Simulation summary

Within DFT-r2SCAN, tetragonal Cu1 Hf1 P2 (#129) is found to have a lattice parameter a of 3.581 angstrom and a c-axis lattice parameter of 9.235 angstrom.

An In substitutional on Ge in tetragonal Ga1 Ge1 Ir2 Sr2 (#99) (substitution level 1/4) was studied in DFT-r2SCAN, where its lattice parameter a equals 4.345 angstrom, its c-axis lattice parameter equals 7.574 angstrom, its ⟨d⟩ from the doped site to its 4 NNs equals 2.707 angstrom and its atomic volume change ΔΩ/Ω0 equals 2.203 %.

Within DFT-r2SCAN, monoclinic As1 Ga3 In1 Sb3 (#8) is found to have a lattice parameter a of 6.239 angstrom, a unit-cell edge length b of 5.538 angstrom, a c-axis lattice parameter of 10.84 angstrom, a D_calc of 6.778 g cm⁻³, a mean nearest-neighbor separation of 2.772 angstrom and a β (conventional cell) of 91.16 °.

Within DFT-PBEsol, monoclinic Ag2 Se8 Sn3 (#12) is found to have a lattice parameter a of 12.67 angstrom, a unit-cell edge length b of 7.565 angstrom and a c-axis lattice parameter of 6.930 angstrom.

Within DFT-r2SCAN, a Cd substitutional on In (site 3 of 3) in monoclinic Au1 In3 Sr2 (#8) (substitution level 1/12) is found to have a lattice parameter a of 11.61 angstrom, a unit-cell edge length b of 4.890 angstrom, a c-axis lattice parameter of 7.980 angstrom, a ⟨d⟩ from the doped site to its 4 NNs of 2.969 angstrom and an atomic volume change ΔΩ/Ω0 of -0.062 %.

Within DFT-r2SCAN, As substituting for Cr in rock-salt CrN (Fm-3m) (1 in 16) (remark: not the ground state) is found to have a lattice parameter a of 4.194 angstrom, a ⟨d⟩ from the doped site to its 6 NNs of 2.079 angstrom and an atomic volume change ΔΩ/Ω0 of 0.816 %.

A Te substitutional on Sb in orthorhombic Ca3 In1 N1 Sb2 (#71) (substitution level 1/10) was studied in DFT-r2SCAN, where its lattice parameter a equals 4.597 angstrom, its unit-cell edge length b equals 4.742 angstrom, its c-axis lattice parameter equals 16.04 angstrom, its ⟨d⟩ from the doped site to its 9 NNs equals 3.355 angstrom and its atomic volume change ΔΩ/Ω0 equals 0.594 %.

Mn15RuN16 (Im-3m) was studied in DFT-r2SCAN (remark: not the ground state), where its lattice parameter a equals 8.427 angstrom.

A Ti substitutional on W in monoclinic Cr1 N2 W1 (#8) (substitution level 1/8) was studied in DFT-PBEsol, where its lattice parameter a equals 4.899 angstrom, its unit-cell edge length b equals 2.877 angstrom, its c-axis lattice parameter equals 5.474 angstrom, its ⟨d⟩ from the doped site to its 6 NNs equals 2.131 angstrom and its atomic volume change ΔΩ/Ω0 equals -0.796 %.

Zn substituting for In (site 2 of 5) in In5AlAs4Sb2 (P3m1) (1 in 15) was studied in DFT-r2SCAN, where its lattice parameter a equals 4.320 angstrom, its c-axis lattice parameter equals 21.65 angstrom, its ⟨d⟩ from the doped site to its 4 NNs equals 2.496 angstrom and its atomic volume change ΔΩ/Ω0 equals -1.809 %.

rhombohedral Al2 Mn2 V3 (#166) was studied in DFT-r2SCAN (remark: doubtful), where its lattice parameter a equals 4.222 angstrom and its c-axis lattice parameter equals 18.35 angstrom.

Within DFT-r2SCAN, Ca5Bi3O12 (P-62m) is found to have a lattice parameter a of 9.693 angstrom and a c-axis lattice parameter of 3.401 angstrom.